DFT results

Compound; Symmetry; observed; Functional; Remark; Result
Au₁₆CrY₁₅; #225; -; r²SCAN; the magnetic order is undecided; "maximum local moment m_max 4.18 Bohr magnetons; saturation magnetic polarisation Js 0.06 T; abs((N_↑ − N_↓)/(N_↑ + N_↓)) at EF 11 %; energetic preference for ferromagnetism over the lowest-lying alternative ordering 1 meV per magnetic atom"
CrSr₈Ba₇O₁₆; #12; -; r2SCAN0; the magnetic order is undecided; "maximum local moment m_max 3.27 Bohr magnetons; saturation magnetic polarisation Js 0.08 T; energetic preference for ferromagnetism over the lowest-lying alternative ordering 0.0 meV per magnetic atom"
Zr₁₅CrO₃₂; #1; -; r2SCAN0; the magnetic order is undecided; "maximum local moment m_max 1.87 Bohr magnetons; saturation magnetic polarisation Js 0.04 T"
Ni₃Ta₂Si Laves phase; -; -; r²SCAN; -; "maximum local moment m_max 0.57 Bohr magnetons; saturation magnetic polarisation Js 0.44 T; abs((N_↑ − N_↓)/(N_↑ + N_↓)) at EF 5 %; energetic preference for ferromagnetism over the lowest-lying alternative ordering 17 meV per magnetic atom"
Ag6PdF12; R-3; -; r²SCAN; -; "maximum local moment m_max 0.23 Bohr magnetons; saturation magnetic polarisation Js 0.08 T; abs((N_↑ − N_↓)/(N_↑ + N_↓)) at EF 100 %; energetic preference for ferromagnetism over the lowest-lying alternative ordering 6 meV per magnetic atom"
Nb₂Ti₃Fe₃Li₄O₁₆; #1; -; r²SCAN; -; "maximum local moment m_max 3.50 Bohr magnetons; saturation magnetic polarisation Js 0.00 T; energetic preference for ferromagnetism over the lowest-lying alternative ordering -5 meV per magnetic atom"
Co5Os11; P4/mmm; -; r²SCAN; the magnetic order is undecided; "maximum local moment m_max 1.66 Bohr magnetons; saturation magnetic polarisation Js 0.00 T; abs((N_↑ − N_↓)/(N_↑ + N_↓)) at EF 0.00 %"
SnFeSbO₆; #163; -; HSE; -; "maximum local moment m_max 4.15 Bohr magnetons; saturation magnetic polarisation Js 0.00 T; energetic preference for ferromagnetism over the lowest-lying alternative ordering -15 meV per magnetic atom"
GaMn₂TiC₂; #194; -; r²SCAN; -; "maximum local moment m_max 2.25 Bohr magnetons; saturation magnetic polarisation Js 0.00 T; abs((N_↑ − N_↓)/(N_↑ + N_↓)) at EF 0.00 %; energetic preference for ferromagnetism over the lowest-lying alternative ordering -34 meV per magnetic atom"
Mn2VO5; C2/c; -; r2SCAN+U; -; "maximum local moment m_max 4.11 Bohr magnetons; saturation magnetic polarisation Js 0.00 T; energetic preference for ferromagnetism over the lowest-lying alternative ordering -12 meV per magnetic atom"
thortveitite-type manganese pyrophosphate; -; -; r2SCAN+U; -; "maximum local moment m_max 4.26 Bohr magnetons; saturation magnetic polarisation Js 0.00 T; energetic preference for ferromagnetism over the lowest-lying alternative ordering -2 meV per magnetic atom"
TiMn6Sn6; P6/mmm; -; r²SCAN; the magnetic order is undecided; "maximum local moment m_max 3.58 Bohr magnetons; saturation magnetic polarisation Js 0.00 T; abs((N_↑ − N_↓)/(N_↑ + N_↓)) at EF 0.00 %"
V₆Li₃O₁₆; #6; -; r²SCAN; the magnetic order is undecided; "maximum local moment m_max 0.33 Bohr magnetons; saturation magnetic polarisation Js 0.04 T; abs((N_↑ − N_↓)/(N_↑ + N_↓)) at EF 100 %; energetic preference for ferromagnetism over the lowest-lying alternative ordering -2 meV per magnetic atom"
InLa₂O₂; #139; -; r²SCAN; -; "maximum local moment m_max 0.65 Bohr magnetons; saturation magnetic polarisation Js 0.00 T; energetic preference for ferromagnetism over the lowest-lying alternative ordering -32 meV per magnetic atom"
SrNi2(PO4)2; P-1; -; r2SCAN+U; -; "maximum local moment m_max 1.71 Bohr magnetons; saturation magnetic polarisation Js 0.00 T; energetic preference for ferromagnetism over the lowest-lying alternative ordering -3 meV per magnetic atom"
Y16Al15TiO48; P-1; -; r2SCAN0; the magnetic order is undecided; "maximum local moment m_max 0.67 Bohr magnetons; saturation magnetic polarisation Js 0.01 T"
BiCa₆O₈; #225; -; r²SCAN; the magnetic order is undecided; "maximum local moment m_max 0.05 Bohr magnetons; saturation magnetic polarisation Js 0.02 T; abs((N_↑ − N_↓)/(N_↑ + N_↓)) at EF 32 %"
Rh₃Y₇; #186; -; r²SCAN; -; "maximum local moment m_max 0.07 Bohr magnetons; saturation magnetic polarisation Js 0.01 T; abs((N_↑ − N_↓)/(N_↑ + N_↓)) at EF 8 %"
Os₃Cr; #194; -; r²SCAN; -; "maximum local moment m_max 1.37 Bohr magnetons; saturation magnetic polarisation Js 0.00 T; abs((N_↑ − N_↓)/(N_↑ + N_↓)) at EF 0.00 %; energetic preference for ferromagnetism over the lowest-lying alternative ordering -24 meV per magnetic atom"
Mn₂BiO₆; #162; -; HSE; -; "maximum local moment m_max 2.55 Bohr magnetons; saturation magnetic polarisation Js 0.00 T"
Cu₉Mn₃Gd₂P₇; #174; -; r²SCAN; the magnetic order is undecided; "maximum local moment m_max 6.99 Bohr magnetons; saturation magnetic polarisation Js 0.36 T; abs((N_↑ − N_↓)/(N_↑ + N_↓)) at EF 12 %; energetic preference for ferromagnetism over the lowest-lying alternative ordering -101 meV per magnetic atom"
PdCoTi₄; #123; -; r2SCAN+rVV10; the magnetic order is undecided; "maximum local moment m_max 1.24 Bohr magnetons; saturation magnetic polarisation Js 0.07 T; abs((N_↑ − N_↓)/(N_↑ + N_↓)) at EF 5 %; energetic preference for ferromagnetism over the lowest-lying alternative ordering 0.0 meV per magnetic atom"
PtZn₃Cd₈Te₁₂; #1; -; r2SCAN+rVV10; -; "maximum local moment m_max 0.61 Bohr magnetons; saturation magnetic polarisation Js 0.00 T; energetic preference for ferromagnetism over the lowest-lying alternative ordering -46 meV per magnetic atom"
gadolinium chloride; #63; GdCl3 (P63/m): saturation magnetisation 0.845 T (extrapolated to 0 K); r²SCAN; the magnetic order is undecided; "maximum local moment m_max 6.96 Bohr magnetons; saturation magnetic polarisation Js 0.80 T; energetic preference for ferromagnetism over the lowest-lying alternative ordering 0.0 meV per magnetic atom"